Crystal, Symmetry, Theory, Number of electrons in occupied 5d states per Hf atom, Mean energy of the filled hafnium 5d states measured from the Fermi level [eV], Number of electrons in occupied 3d states per Zn atom, Mean energy of the filled zinc 3d states measured from the Fermi level [eV], Number of electrons in occupied 4s states per Ga atom, Mean energy of the filled gallium 4s states measured from the Fermi level [eV]
HfZnGa, P-6m2, DFT-r2SCAN, 3.4, -2.43, 9.9, -7.86, 1.2, -7.55